Simulation summary

rev-vdW-DF2 predicts that HCHO/RhAl(110) with mixed Al/Rh termination (remark: this method missed its lab check on binding energies) has a harmonic free energy of adsorption at 10 Pa (200 °C) of 0.08 eV, a harmonic free energy of adsorption at 10 Pa (300 °C) of 0.34 eV and a harmonic free energy of adsorption at 10 Pa (400 °C) of 0.60 eV.
ωB97M-V/SMD//B3LYP-D4 with no outer waters predicts that aqueous [Zn(C2H7NO)(OH)(H2O)]⁺ (distorted tetrahedral, singlet, ligand bound by 1 alcohol OH and 1 amine N, protonated at coordinated alcohol O; ligand, in any protonation state: ethanolamine) has an intrinsic atomic orbital charge on Zn of 1.54 e, an intrinsic atomic orbital charge on the ethanolamine ligand of 0.20 e, an intrinsic atomic orbital charge on the hydroxide ligand of -0.81 e, an intrinsic atomic orbital charge on the water ligand of 0.07 e and an intrinsic atomic orbital charge on the most positive H of 0.444 e.
DFT-r2SCAN predicts that an O atom (bonded to 1 In, 1 Ga and 1 Zn; 2.97 Å from the defect) at an O vacancy holding one H (charge +1; as H on metal; the missing O was bonded to 1 In, 1 Ga and 1 Zn; nearest metals Ga at 1.9 Å, Zn at 2.3 Å, In at 2.6 Å, Zn at 3.0 Å and In at 3.5 Å) in amorphous indium gallium zinc oxide with an atomic ratio of In:Ga:Zn = 4:2:3 (remark: not checked against measurements; a learned potential made the glass; without the cell's charged background, about 0.2 eV higher per unit of positive charge; with the core hole its sign may differ) has an initial-state O 1s binding-energy shift (relative to its element's mean in the defect-free film) of 0.00 eV and an initial-state O 1s binding-energy shift (relative to the same atom without the defect) of 0.09 eV.
r2SCAN-D4//ωB97X-D3(BJ) gives the electron-attachment-induced cleavage of vapor-phase TaCl5(C2H4) into neutral TaCl4(C2H4) and the atomic chlorine anion (remark: not checked against measurements) a thermochemical threshold energy at 0 K of -0.09 eV.
ωB97M-V/SMD//B3LYP-D4 with 12 explicit outer waters predicts that the aqueous equilibrium [Zr(OH)2(H2O)6]²⁺ + NH2OH ⇌ [Zr(NH2O)(OH)(H2O)5]²⁺ + 2 H2O (ligand, in any protonation state: hydroxylamine) (remark: not checked against measurements, and ωB97M-V/SMD's mean absolute error on binding constants is 1.8 log units) has a log10 of the equilibrium constant at 25 °C of 5.6 and a standard Gibbs energy of reaction at 25 °C of -31.9 kJ/mol.
rev-vdW-DF2//r2SCAN+rVV10 predicts that the reaction MoCl5 → MoCl5* (between the inhibitors) at a full inhibitor layer of pivalic acid (bound by tBuCOOH → C5H9O* + O* + ½ H2; 2.6 per nm²) on bare (110) face of molybdenum (slab cell with a surface area of 1.54 nm²) (remark: not checked against measurements; the top may be a constrained point on the way into the layer) has a transition-state energy (relative to the separated reactants) of -0.35 eV.
transition-state theory on HSE06-D3(BJ)//r2SCAN+rVV10 predicts that (2,4-dimethylpentadienyl)(ethylcyclopentadienyl)ruthenium adsorbed on a full inhibitor layer of bis(dimethylamino)dimethylsilane (bound by SiMe2(NMe2)2 + H* → SiC4H12N* + C2H7N; 0.7 per nm²) on methylated amorphous SiO2 (a model of SiOCH), with 2.8 Si-CH3 and 1.4 OH per nm² (1.45 nm² cell) (remark: not checked against measurements; one patch of a glass that a learned potential made; the slab may have a lower form; with estimated vibrations) has a Arrhenius activation energy of molecular desorption (250 °C) of 0.71 eV, a log10 of the rate constant of molecular desorption in s⁻¹ (150 °C) of 10.4, a log10 of the rate constant of molecular desorption in s⁻¹ (250 °C) of 12.0 and a log10 of the rate constant of molecular desorption in s⁻¹ (350 °C) of 13.1.
DFT-r2SCAN gives a Zn atom (bonded to 4 O; 3.91 Å from the defect) at an O vacancy (charge +2; the missing O was bonded to 1 In and 2 Ga; nearest metals Ga at 1.6 Å, Ga at 2.1 Å, In at 2.3 Å, In at 3.3 Å and Zn at 3.6 Å) in amorphous phase of InGaZnO4 (270 K/ps quench) (remark: such values missed their lab check; a learned potential made the glass; includes a lasting rearrangement of the glass; the sign means little, as η is near 1) a quadrupole coupling C_Q of ⁶⁷Zn of 32.5 MHz and a field-gradient asymmetry η of 0.90.
LAK with a full core hole on r2SCAN geometries gives an O atom (of a hydroxyl; neighbours Zn at 2.04 Å (which has 4 O), Zn at 2.05 Å (4 O), In at 2.24 Å (6 O); H at 0.970 Å; 0.97 Å from the defect) at interstitial H (charge +1; as a hydroxyl; nearest metals Zn at 2.5 Å, Zn at 2.5 Å, In at 2.8 Å, In at 2.9 Å and In at 3.1 Å) in non-crystalline In-Zn oxide of metal composition In:Zn = 1:1 (remark: such values missed their lab check; a learned potential made the glass) a shift of the onset of the O K-edge absorption (relative to the same atom without the defect) of 2.06 eV and a shift of the centroid of the O K-edge absorption (relative to the same atom without the defect) of 1.18 eV.
DD-PBE0 predicts that an O vacancy occupied by two H in amorphous In-Ga oxide with In:Ga = 1:5 (remark: a learned potential made the glass; not checked against measurements) has a standard deviation over sites of the transition level (+2/0) of 0.23 eV and a standard deviation over sites of the transition level (+2/0, after any downhill hop at each charge) of 0.25 eV.
HISS gives V_O near the a-ZrO2/a-Al2O3 interface (0.9 Å from interface 1 in a-Al2O3, coordinated by 2 Al and 1 Zr) (remark: one site in one model; a metastable level in HSE06; includes a wider rearrangement of the stack; not converged with the cell's size; the same calculation in HSE06 missed its lab check) a transition level above valence band of amorphous ZrO2 (+1/0) of 4.31 eV.
RPBE gives V_O near the a-SiO2/a-InGaZnO4 interface (5.9 Å into the amorphous SiO2 from interface 2, total charge 0, reaction: Si-Si + HF → Si-F + H-Si) (remark: one path at one site in one model; may include a change elsewhere in the stack; the reactants have a lower arrangement; not checked against measurements) an energy of the initial state relative to the neutral site alone and HF in the gas of 0.12 eV.